First-principles data

AlHg$_2$CsF$_6$ (Pmmm, no. 47); r²SCAN; total magnetic moment per atom: 0.00 μB per atom
TlKCl$_4$ (I$\bar{4}$, no. 82); r2SCAN+rVV10; total magnetic moment per atom: 0.00 μB per atom